Q: What does r2SCAN ΔSCF on r2SCAN+rVV10 geometries give for a C atom (in CH3AlCl; bonded to 3 H and Al) of reacted AlMeCl2 (split into CH3AlCl (on Ru) and Cl (on Ru)) on adsorbate-free Ru (0001) facet (at a coverage of 0.99/nm²) (remark: not checked against measurements; other products may be lower)?
A: The core-level C 1s binding-energy shift (relative to C bonded to 3 H and Al in gaseous AlMeCl2, after adding the adsorbate-free surface's work function) is -2.37 eV, the initial-state part of the C 1s shift (relative to C bonded to 3 H and Al in gaseous AlMeCl2, after adding the adsorbate-free surface's work function) is -0.31 eV and the final-state (screening) part of the C 1s shift (relative to C bonded to 3 H and Al in gaseous AlMeCl2, after adding the adsorbate-free surface's work function) is -2.06 eV.

Q: What does r2SCAN with HSE06 band edges + a polaron self-interaction correction give for Y incorporated on the Hf sublattice (YHf) in polar orthorhombic hafnium oxide (Pca2$_{1}$) (remark: a charge may not be stable; less sure for a partly filled d or f shell; the host's gap may be too narrow; the carriers probably lie mostly on the host's atoms; this method missed its lab check)?
A: The transition level above valence band (0/-1) is 0.81 eV and the transition level below conduction band (0/-1) is 5.28 eV.

Task: estimate the r2SCAN+rVV10 result for a wurtzite GaN (0001) slab model (space group P63mc, 2 cation layers, no substrate) (3 H⁺ on the negative surface balanced by as many OH⁻ on the positive surface, adsorbed in a 35 Å² (2×2) cell) (remark: not checked against measurements).
Answer: mean bond length of N bound to 3 cations (at the polarization's negative face) 1.88 Å, mean Bader charge of N bound to 3 cations (at the polarization's negative face) -1.60 e, mean bond length of NH bound to 3 cations (at the polarization's negative face) 1.96 Å and mean Bader charge of NH bound to 3 cations (at the polarization's negative face) -1.09 e

Q: What does B2GP-PLYP-D3(BJ)//ωB97X-D3(BJ) give for the gas-phase dissociative ionization e⁻ + Y(SH)2 → Y(SH) + SH⁺ + 2 e⁻ (remark: not checked against measurements)?
A: The thermochemical threshold energy at 0 K is 13.93 eV.

Task: estimate the r2SCAN meta-GGA result for interstitial cobalt atom at a pure-edge Lomer dislocation in germanium (Fd$\bar{3}$m) (Burgers vector 1/2⟨110⟩, line along ⟨110⟩, glide plane (001), core structure: 5/7 ring, one defect per 16.1 Å of line) (remark: this method missed its lab check in Si; the crystal between the cell's cores is strongly sheared).
Answer: binding energy to the dislocation (positive if they attract, charge 0) 0.88 eV

Q: What does DD-r2SCAN give for the C interstitial (C$_{i}$) in beta-silicon nitride (net magnetization 1 μB (q = +1), 2 μB (q = 0), metastable geometry for q = 0)?
A: The transition level above valence band (+1/0) is 3.41 eV and the transition level below conduction band (+1/0) is 3.54 eV.

Task: estimate the ωB97M-V without VV10//ωB97X-D3(BJ) result for gaseous Co(CO)3(NO) (name: tricarbonyl(nitrosyl)cobalt) (remark: not checked against measurements; spin-contaminated).
Answer: mean static electronic polarizability 13.6 Å³

Q: What does rev-vdW-DF2//r2SCAN+rVV10 give for the etch step (*O)SiF3 + HF(g) → *OH + SiF4(g) (HF breaking the last Si-O back bond; once the site has reacted with 2 HF) on α-cristobalite SiO2(101) with 4.9 F per nm² (1.63 nm² cell) (remark: r2SCAN+rVV10 missed its lab check on barriers)?
A: The activation barrier (from the adsorbed state) is 1.20 eV, the transition-state energy (relative to the separated reactants) is 0.88 eV, the reverse barrier (from the adsorbed products) is 1.29 eV and the overall barrier (largest rise from any state to a later one, desorption included) is 1.20 eV.

Q: What does TASK give for an O vacancy near the interface of amorphous HfO2 on amorphous InGaZn4O7 (6.6 Å into the amorphous InGaZn4O7 from interface 2, at a site bonded to 1 Ga + 1 In + 2 Zn) (remark: one site in one model; a metastable level in HSE06; the same calculation in HSE06 missed its lab check)?
A: The transition level above valence band of amorphous InGaZn4O7 (+1/0) is 1.06 eV.

Task: estimate the r2SCAN+rVV10//rev-vdW-DF2 result for the reaction HCOOH* + O* → HCOO* + OH* on Mo(110) precovered with 10.7 O per nm² (supercell area of 1.12 nm²) (remark: the same calculation in rev-vdW-DF2 missed its lab check on clean surfaces' barriers; the layer rearranges into a lower form than its reference; the layer has a lower arrangement that the search missed).
Answer: activation barrier from the separately adsorbed reactants 0.32 eV

Task: estimate the B2GP-PLYP-D3(BJ)//ωB97X-D3(BJ) result for gaseous MnO2⁺ (triplet, cation of: manganese dioxide) (remark: the singlet is spin-contaminated, so the true gap is probably about twice this; a ground state's spin is unsure; spin-contaminated; an electronic state is unsure).
Answer: electronic energy of the singlet relative to the triplet -2.97 eV

Task: estimate the DFT-LDA result for P-doped wurtzite AlN (2.08% anion substitution) (variable-cell relaxation to zero stress, Al$_{48}$PN$_{47}$ supercell, single-domain state) (remark: the same calculation in r2SCAN+rVV10 missed its lab check).
Answer: piezoelectric constant d33 6.1 pm/V, piezoelectric constant d31 -2.5 pm/V, piezoelectric constant d15 -3.2 pm/V and piezoelectric constant d33,f of a clamped film (along c) 4.54 pm/V

Q: What does B2GP-PLYP-D3(BJ)//ωB97X-D3(BJ) give for gaseous Zn(NiPr2)⁺ (triplet, cation of: (diisopropylamido)zinc) (remark: the singlet is spin-contaminated, so the true gap may differ much; a ground state's spin is unsure; the ion is at best metastable)?
A: The electronic energy of the singlet relative to the triplet is 0.20 eV.

Q: What does r2SCAN on HSE06 geometries give for a vacancy of Si next to a vacancy of Si in diamond cubic Si (Fd-3m) (charge -1, spin 1/2, about Cs symmetry, nucleus: Si with 3 Si at 2.36 to 2.40 Å, 3.58 Å from the atom with the most spin, mean of 2 alike) (remark: the ground state is unsure; may not be the lowest state of this charge; may be spin-contaminated; not the lowest state that a search found; the isotropic part lacks core polarization)?
A: The isotropic ²⁹Si hyperfine coupling a is -370 MHz and the axial ²⁹Si hyperfine coupling b (A∥ = a + 2b) is -18.5 MHz.

Task: estimate the r2SCAN-D4//ωB97X-D3(BJ) result for gaseous MoCl(NCMe) (name: (acetonitrile)chloromolybdenum) (remark: a ground state's spin is unsure).
Answer: electronic energy of the quartet relative to the sextet 0.04 eV

Q: What does B2GP-PLYP-D3(BJ)//ωB97X-D3(BJ) give for the gas-phase dissociative electron attachment e⁻ + ZrCl4(NMe3) → ZrCl3(NMe3) + Cl⁻ (remark: not checked against measurements)?
A: The thermochemical threshold energy at 0 K is 1.26 eV.

Q: What does r2SCAN meta-GGA give for a Ni self-interstitial (Ni$_{i}$) in Al$_{3}$Ni (Pnma)?
A: The relaxation volume (192-site supercell) is 9.2 Å³ and the distance from the defect atom to the nearest Al atom is 2.22 Å.

Task: estimate the RPBE result for the junction of (110)-oriented bcc Nb with (111)-oriented fcc Ir (stacking from bottom to top, 5:6 coincidence cell, strain ≤ 0.6%, close-packed rows rotated by 19° from one crystal to the next) (remark: the same calculation in r2SCAN missed its lab check; an idealized interface).
Answer: work of adhesion (between the lower Nb and the upper Ir) 4.49 J/m²

Task: estimate the PBEsol on HSE06+D3(BJ) geometries result for an O dangling bond (backed by one Hf) (charge -1; 2.0 Å into the amorphous HfO2 from the interface; nearest its centre are O at 0.0 Å, Hf at 1.9 Å and Hf at 2.1 Å) in a stack of amorphous HfO$_{2}$ on single-layer MoS$_{2}$ (remark: atoms' shifts narrowly missed their lab check; one small model of the interface).
Answer: initial-state O 1s binding-energy shift caused by the defect (one atom 0.0 Å from the defect's centre) -0.71 eV, initial-state Hf 4f binding-energy shift caused by the defect (one atom 1.9 Å from the defect's centre) -0.37 eV, initial-state Hf 4f binding-energy shift caused by the defect (one atom 2.1 Å from the defect's centre) -0.15 eV, initial-state O 1s binding-energy shift caused by the defect (one atom 2.6 Å from the defect's centre, the lower in value of 2 sorts there) -0.70 eV, initial-state O 1s binding-energy shift caused by the defect (one atom 2.6 Å from the defect's centre, the higher in value of 2 sorts there) -0.39 eV and initial-state O 1s binding-energy shift caused by the defect (mean over 2 atoms 2.7 Å from the defect's centre) -0.22 eV

Q: What does r2SCAN+rVV10 with HSE06 band edges give for B on P's site in zinc-blende InP (F-43m) (remark: may be too deep; only probably shallow)?
A: The transition level above valence band (0/-1) is 0.11 eV and the transition level below conduction band (0/-1) is 1.31 eV.

Q: What does r2SCAN meta-GGA give for the C interstitial (C$_{i}$) in β-gallium oxide (net magnetization 0 μB (q = 0), 1 μB (q = -1), metastable geometry for q = 0) (remark: a lower electronic state was found; such energies were too low in their lab check)?
A: The vertical photoionization energy (electron release from charge -1) is 1.86 eV.

Task: estimate the LAK on r2SCAN geometries result for an O atom (bonded to 2 In and 1 Zn; 3.81 Å from the defect) at interstitial H (charge +1; as a hydroxyl; nearest metals Ga at 2.5 Å, Ga at 2.6 Å, Zn at 2.6 Å, In at 2.7 Å and Ga at 2.9 Å) in low-density a-InGaZnO$_{4}$ model with ρ = 5.24 g·cm⁻³ (remark: such values missed their lab check; a learned potential made the glass).
Answer: quadrupole coupling C_Q of ¹⁷O 3.78 MHz

Q: What does RPBE ΔSCF on r2SCAN+rVV10 geometries give for an F atom (bonded to Mo, and to Ru of the surface) of intact adsorbed MoF6 on bare RuAl(110) (coverage 1.00 per nm²) (remark: its lab check passed, but had no case like this; partly dissociated, with a bond stretched by over 18%; at best metastable, as a reacted form is lower)?
A: The core-level F 1s binding energy (from the Fermi level, calibrated to one measured line) is 684.26 eV.

Q: What does ωB97M-V/SMD//B3LYP-D4 give for the first transition state in the aqueous cleavage of the Si-O bond of Si(OH)3-OAl(OH)3⁻ (a cluster model of a silicate of Al) by F⁻ (3 further explicit waters, etchant at 1 mol/L, associative path; at this point: Si-F forms) (remark: continuum solvation is poor at so high a charge)?
A: The Si-O Wiberg bond order (bond to the leaving group) is 0.77, the intrinsic atomic orbital charge on the central Si is 1.89 e, the intrinsic atomic orbital charge on the leaving O is -1.07 e and the Si-F Wiberg bond order (forming bond) is 0.28.

Task: estimate the r2SCAN meta-GGA result for Zn/Sn co-substituted wurtzite AlN with cation-site fractions of 8.33% Zn and 8.33% Sn (single-domain, fully relaxed Al$_{40}$Zn$_{4}$Sn$_{4}$N$_{48}$ supercell, one special quasi-random structure) (remark: the same calculation in r2SCAN+rVV10 missed its lab check).
Answer: piezoelectric constant d33 5.7 pm/V, piezoelectric constant d31 -2.4 pm/V, piezoelectric constant d15 -3.2 pm/V and piezoelectric constant d33,f of a clamped film (along c) 4.28 pm/V

Task: estimate the r2SCAN meta-GGA result for Si-terminated fluorite NiSi2(111) with one adsorbed Ru atom per cell (cut with its top layer 0.78 Å above the next (Ni) layer, 151 Å² surface cell).
Answer: mean Ni-Ru bond length between added atoms and the substrate 2.68 Å and mean Si-Ru bond length between added atoms and the substrate 2.30 Å

Q: What does r2SCAN+rVV10 give for a vacuum-separated ZrO$_{2}$ ($\bar{1}$01) slab containing 8 cation layers and constructed from the monoclinic structure (space group P21/c) (uncapped, biaxial strain: -1.5%) (remark: this method missed its lab check)?
A: The change from the bulk in the spacing between cation layers 1 and 2 (counted from the surface, mean of both faces) is -6.5 %, the change from the bulk in the spacing between cation layers 2 and 3 (counted from the surface, mean of both faces) is 1.7 %, the change from the bulk in the spacing between cation layers 3 and 4 (counted from the surface, mean of both faces) is 1.6 % and the change from the bulk in the spacing between cation layers 4 and 5 (counted from the surface, mean of both faces) is -0.2 %.

Task: estimate the rev-vdW-DF2 result for the transition state for diffusion of H into the Si-terminated IrSi(011) surface (axes b < a < c, the most weakly bound atom of an adsorbed layer of 10.2 H atoms/nm² (8 per cell), with the others left on the surface, between its most stable site up to 2.15 Å deep and that 2.15 to 4.3 Å deep) (remark: a whole plane shifted sideways, so it may depend on the slab's size).
Answer: vibrational frequency of H in the fixed host (lower of two modes across the path) 1281 cm⁻¹ and vibrational frequency of H in the fixed host (higher of two modes across the path) 1805 cm⁻¹

Q: What does r2SCAN+rVV10 give for the reaction 1/2 F2(g) → F(surface) on initially bare TiN(100), after adsorbing 2.8 F per nm² (0.71 nm² cell) (remark: not checked against measurements)?
A: The mean reaction energy (from zero up to this coverage) is -4.62 eV and the mean reaction energy (from 1.4 per nm² up to this coverage) is -4.57 eV.

Task: estimate the HSE06 on r2SCAN geometries result for an O atom (bonded to 1 In and 3 Zn at 1.95 to 2.14 Å) in amorphous oxide of In and Zn in the atomic ratio 1:3 (pristine, quenched model 4) (remark: such values missed their lab check; a learned potential made the glass).
Answer: quadrupole coupling C_Q of ¹⁷O 3.28 MHz

Task: estimate the CCSD(T)//ωB97X-D3(BJ) result for the gas-phase dissociative electron attachment e⁻ + SnH2Et → SnHEt + H⁻ (remark: not checked against measurements).
Answer: thermochemical threshold energy at 0 K 1.28 eV

Q: What does DFT-LDA give for Mg/W co-substituted wurtzite GaN with cation-site fractions of 25% Mg and 8.33% W (zero pressure, one Ga$_{32}$Mg$_{12}$W$_{4}$N$_{48}$ SQS) (remark: the same calculation in r2SCAN+rVV10 missed its lab check; the gap is narrow, which makes responses unsure)?
A: The optical permittivity perpendicular to c is 6.38 and the optical permittivity along c is 6.58.